Crystal, Symmetry, Method, Electron density of states mass [m_e], Effective density of conduction states at 300 K [per cm³], Distance to the next conduction band of its spin [eV], Hole mass [m_e], Hole density of states mass [m_e], Effective density of valence states at 300 K [per cm³]
orthorhombic sodium ozonide, Imm2, r2SCAN meta-GGA, 9.9, 7.8e+20, 3.93, 21, 25, 3.2e+21